DFT results

## BiTi2Sc2Sb (I4mm, tetragonal), point defect Sc_{Bi}⁰, vs. pure elements, 30 atoms/cell
r²SCAN+rVV10 results
remark: doubtful: it includes the strain energy of another functional's geometry
E_f: 3.13 eV

## NaCl-type indium arsenide, point defect Ru_{In}, 1 in every 16 substituted
HISS results
electronic density of states near the Fermi level (within about 0.4 eV): 0.425 states/eV per atom

## GaInCdO4 (Cm, monoclinic), point defect N_{O} (next to 2 Cd, 1 Ga and 1 In), 1 in every 16 substituted
r2SCAN meta-GGA results
energy of substitution: 4.60 eV

## GaRu2La5 (Fmmm, orthorhombic), point defect Y_{La} (site 1 of 3), 1 in every 20 substituted
MS-B86bl results
electronic density of states near the Fermi level (within about 0.4 eV): 0.869 states/eV per atom

## AuPd8Ca3 (R3m, rhombohedral), point defect Zn_{Au}, 1 in every 4 substituted
SG4 results
electronic density of states near the Fermi level (within about 0.4 eV): 0.560 states/eV per atom

## CsC2N5 (C2/c, monoclinic), (0 0 1) surface, 6.0 Å slab
r²SCAN+SOC results
electron affinity: 1.86 eV

## SrCaAl2O5 (Cm)
DFT-LDA results
remark: doubtful: it includes the strain energy of another functional's geometry
ΔH_f: -3.44 eV per atom

## AlGa2Mn3 (P2/m, monoclinic)
DFT-LDA results
electronic density of states near the Fermi level (within about 0.4 eV): 0.646 states/eV per atom
degree of spin polarisation around E_F: -24.26 %
largest on-site spin moment: 2.418 μB

## CdSnSe2 (P4/mmm, tetragonal)
r2SCAN meta-GGA results
electronic density of states near the Fermi level (within about 0.4 eV): 0.155 states/eV per atom

## Zn2MgS3 (P6_3mc, hexagonal), point defect Vac_{Zn}⁰ (site 2 of 2), supercell of 36 atoms
DSH results
remark: doubtful: the moment doesn't fit the electron count, so bands are partly filled on this k-mesh
calculated maximum bandgap in the neighbourhood of the Fermi energy: 2.945 eV
calculated HOMO-LUMO energy gap ΔE_HL: 0.000 eV
total spin moment m_s of the cell: 1 μB
largest on-site spin moment: 0.518 μB

## SnSi2Ge3 (P6_3mc, hexagonal), point defect Vac_{Ge}⁰ (next to 4 Si), vs. pure elements, 36 atoms/cell
r2SCAN meta-GGA results
E_f: 2.87 eV

## Zr6B2CS3 (P-1, triclinic), point defect Br_{S} (site 1 of 2), 1 in every 9 substituted
r2SCAN meta-GGA results
unit-cell parameter a: 3.509 angstrom
lattice parameter b: 7.364 angstrom
c lattice constant: 8.160 angstrom
average distance from the dopant site to its 6 nearest neighbors: 2.832 angstrom
volume change per atom: 1.297 %